{"compound": "monoclinic C4H14Cl4HgN2", "space_group": "P2_1/c, monoclinic", "method": "r²SCAN+rVV10", "quadrupole coupling size (Hg) [MHz]": 252, "highest NQR line (Hg) [MHz]": 127}
{"compound": "monoclinic Y3Au2Ga4", "space_group": "C2/m, monoclinic", "system": "197Au Mössbauer parameters", "method": "r2SCAN meta-GGA", "quadrupole splitting (Au) [mm/s]": 3.96, "field gradient Vzz (Au) [×10²¹ V/m²]": 37.2, "field gradient's asymmetry (Au)": 0.18}
{"compound": "a-Sb10Te83Se7 (at.%)", "method": "r2SCAN meta-GGA", "static dielectric constant": 35.319}
{"compound": "tetragonal ZrGeTe", "space_group": "P4/nmm, tetragonal", "system": "conduction-band electrons", "method": "HSE06+SOC", "Seebeck coefficient at 900 K (doping 1e+18 per cm³) [μV/K]": 2, "Seebeck coefficient at 900 K (doping 1e+19 per cm³) [μV/K]": 2, "Seebeck coefficient at 900 K (doping 1e+20 per cm³) [μV/K]": 2}